NiSb2O4 in P42/mbc; r²SCAN+U; crystallographic density Dx 5.75 g/cc
LiLaAs in P-6m2, No. 187; r²SCAN+rVV10; crystallographic density Dx 5.48 g/cc; decomposition energy (negative if stable) -17 meV atom⁻¹; cohesive energy 4.21 eV/atom; DOS at EF 0.14 per eV per atom
BiGa2Se4 in P4/nnc; r2SCAN; crystallographic density Dx 5.62 g/cc; decomposition energy (negative if stable) -35 meV atom⁻¹; cohesive energy 3.22 eV/atom
Y5Sb3 in P6_3/mcm, No. 193; r²SCAN+rVV10; crystallographic density Dx 6.15 g/cc; decomposition energy (negative if stable) -25 meV atom⁻¹; cohesive energy 4.88 eV/atom; DOS at EF 0.61 per eV per atom